Calculated properties

When magnesium arsenide (Fdd2) is calculated with DD-r2SCANH with spin-orbit coupling, the smallest vertical gap relative to the band gap Eg, both from DD-r2SCANH is 0.00 eV.